First-principles data

Crystal & Method & Sc-Br distance (reacting bond in the first reactant) [Å] & Sc-Br Mayer bond order (reacting bond in the first reactant) & Hirshfeld charge on the Sc in the first reactant [e] & H-O distance (reacting bond in the second reactant) [Å] & H-O Mayer bond order (reacting bond in the second reactant) \\
\hline
the gas-phase protolysis ScBr3 + CH3CH2OH → Sc(CH3CH2O)Br2 + HBr & ωB97X-D3(BJ) & 2.41 & 1.12 & 0.59 & 0.96 & 0.98 \\